Computed values

We ran GGA-PBEsol on the (100) surface of CaHOF in Pmn21 (8.8 Å film) and found that its E$_{vac}$ − E$_{CBM}$ is 1.3 eV.

When a sheet of MnTa2F12 is calculated with r²SCAN, the E$_{vac}$ − E$_{CBM}$ is 4.0 eV.

When a (100) slab of tetragonal SrAgTeF in P4/nmm, No. 129 (6.4 Å thin film) is calculated with HISS, the E$_{vac}$ − E$_{CBM}$ is 2.4 eV.

We ran r²SCAN on a (010) slab of orthorhombic CsNa$_2$H$_2$F in Immm, No. 71 (6.9 Å thin film) and found that its E$_{vac}$ − E$_{CBM}$ is 0.4 eV.